First-principles data

B2 LuIr [Pm3̄m], at the r2SCAN equilibrium geometry by HSE06 + Boltzmann transport with a constant mean free path (remark: the same calculation in r2SCAN missed its lab check; the mean Hall coefficient's sign depends on the scattering that is assumed) -> apparent carrier conc. n_Hall at 295 K (from magnitude of avg. R_H) 2.75 ×10²² cm⁻³, μ_Hall/ℓ (T = 295 K, MFP ℓ in nm) 1.04 cm²/Vs
CsCl-type ScAg, at the r2SCAN equilibrium geometry by HSE06 + Boltzmann transport with a constant mean free path (remark: the same calculation in r2SCAN missed its lab check) -> apparent carrier conc. n_Hall at 295 K (from magnitude of avg. R_H) 11.3 ×10²² cm⁻³, μ_Hall/ℓ (T = 295 K, MFP ℓ in nm) 0.589 cm²/Vs
B2 AuZn [Pm3̄m], at the r2SCAN equilibrium geometry by HSE06 + Boltzmann transport with a constant mean free path (remark: the same calculation in r2SCAN missed its lab check; the lattice has imaginary phonons at 295 K in one or more functionals) -> apparent carrier conc. n_Hall at 295 K (from magnitude of avg. R_H) 13.5 ×10²² cm⁻³, μ_Hall/ℓ (T = 295 K, MFP ℓ in nm) 0.556 cm²/Vs
Cu3Au-type NaPb₃, at the r2SCAN equilibrium geometry by r²SCAN+SOC + Boltzmann transport with a constant mean free path (remark: the same calculation in r2SCAN missed its lab check) -> apparent carrier conc. n_Hall at 295 K (from magnitude of avg. R_H) 2.09 ×10²² cm⁻³, μ_Hall/ℓ (T = 295 K, MFP ℓ in nm) 2.19 cm²/Vs
Lu₄PdGa₁₂ [Im3̄m], at the r2SCAN equilibrium geometry by LAK + Boltzmann transport with a constant mean free path (remark: the same calculation in r2SCAN missed its lab check) -> apparent carrier conc. n_Hall at 295 K (from magnitude of avg. R_H) 2.46 ×10²² cm⁻³, μ_Hall/ℓ (T = 295 K, MFP ℓ in nm) 0.829 cm²/Vs
CeMg2Si2-type BaPd₂As₂, at the r2SCAN equilibrium geometry by r²SCAN+SOC + Boltzmann transport with a constant mean free path (remark: the same calculation in r2SCAN missed its lab check) -> apparent carrier conc. n_Hall at 295 K (from magnitude of avg. R_H) 3.77 ×10²² cm⁻³, μ_Hall/ℓ (T = 295 K, MFP ℓ in nm) 0.738 cm²/Vs
TaOsTe₄ [Pmn2₁], r2SCAN-relaxed structure, a < b < c by LAK + Boltzmann transport with a constant mean free path (remark: the same calculation in r2SCAN missed its lab check; without dispersion, so weakly bound layers or chains may lie too far apart; so anisotropic that a polycrystal's value can lie far from the mean) -> apparent carrier conc. n_Hall at 295 K (from magnitude of avg. R_H) 0.220 ×10²² cm⁻³, μ_Hall/ℓ (T = 295 K, MFP ℓ in nm) 4.28 cm²/Vs
Zr₂Rh [I4/mcm], at the r2SCAN equilibrium geometry by HSE06 + Boltzmann transport with a constant mean free path (remark: the same calculation in r2SCAN missed its lab check; the lattice has imaginary phonons at 295 K in one or more functionals) -> apparent carrier conc. n_Hall at 295 K (from magnitude of avg. R_H) 12.8 ×10²² cm⁻³, μ_Hall/ℓ (T = 295 K, MFP ℓ in nm) 0.429 cm²/Vs
Zr₂Au₂In [P4/mbm], at the r2SCAN equilibrium geometry by r²SCAN+SOC + Boltzmann transport with a constant mean free path (remark: the same calculation in r2SCAN missed its lab check; so anisotropic that a polycrystal's value can lie far from the mean) -> apparent carrier conc. n_Hall at 295 K (from magnitude of avg. R_H) 5.54 ×10²² cm⁻³, μ_Hall/ℓ (T = 295 K, MFP ℓ in nm) 0.550 cm²/Vs
Hf₃Ni₇ [P1̄], r2SCAN-relaxed structure, a < b < c by LAK + Boltzmann transport with a constant mean free path (remark: the same calculation in r2SCAN missed its lab check) -> apparent carrier conc. n_Hall at 295 K (from magnitude of avg. R_H) 3.51 ×10²² cm⁻³, μ_Hall/ℓ (T = 295 K, MFP ℓ in nm) 0.806 cm²/Vs
SrAs₃ [C2/m], r²SCAN geometry, cell setting with c < b < a by HSE06 + Boltzmann transport with a constant mean free path (remark: the same calculation in r2SCAN missed its lab check; without dispersion, so weakly bound layers or chains may lie too far apart; its Fermi surface is small, so slight doping could change this greatly; this method found a gap on its coarse mesh, which may be false; the mean Hall coefficient's sign depends on the scattering that is assumed; so anisotropic that a polycrystal's value can lie far from the mean) -> apparent carrier conc. n_Hall at 295 K (from magnitude of avg. R_H) 0.0154 ×10²² cm⁻³, μ_Hall/ℓ (T = 295 K, MFP ℓ in nm) 1.88 cm²/Vs
C14 Laves phase KAu₂, at the r2SCAN equilibrium geometry by HSE06 + Boltzmann transport with a constant mean free path (remark: the same calculation in r2SCAN missed its lab check) -> apparent carrier conc. n_Hall at 295 K (from magnitude of avg. R_H) 2.84 ×10²² cm⁻³, μ_Hall/ℓ (T = 295 K, MFP ℓ in nm) 1.07 cm²/Vs
BaSn₅ [P6/mmm], at the r2SCAN equilibrium geometry by r²SCAN + Boltzmann transport with a constant mean free path (remark: this method missed its lab check; the bands' parts of the mean Hall coefficient nearly cancel, so unequal scattering could change even its sign; so anisotropic that a polycrystal's value can lie far from the mean) -> apparent carrier conc. n_Hall at 295 K (from magnitude of avg. R_H) 8.81 ×10²² cm⁻³, μ_Hall/ℓ (T = 295 K, MFP ℓ in nm) 0.546 cm²/Vs
Zr₃Cu₄Si₄ [Immm], r2SCAN-relaxed structure, a < b < c by r²SCAN+SOC + Boltzmann transport with a constant mean free path (remark: the same calculation in r2SCAN missed its lab check) -> apparent carrier conc. n_Hall at 295 K (from magnitude of avg. R_H) 2.33 ×10²² cm⁻³, μ_Hall/ℓ (T = 295 K, MFP ℓ in nm) 1.47 cm²/Vs
Li₃Pb [Fm3̄m], at the r2SCAN equilibrium geometry by PBEsol + Boltzmann transport with a constant mean free path (remark: the same calculation in r2SCAN missed its lab check) -> apparent carrier conc. n_Hall at 295 K (from magnitude of avg. R_H) 2.55 ×10²² cm⁻³, μ_Hall/ℓ (T = 295 K, MFP ℓ in nm) 1.91 cm²/Vs
HfReSi [P6̄2m], at the r2SCAN equilibrium geometry by r²SCAN + Boltzmann transport with a constant mean free path (remark: this method missed its lab check; so anisotropic that a polycrystal's value can lie far from the mean) -> apparent carrier conc. n_Hall at 295 K (from magnitude of avg. R_H) 0.343 ×10²² cm⁻³, μ_Hall/ℓ (T = 295 K, MFP ℓ in nm) 5.02 cm²/Vs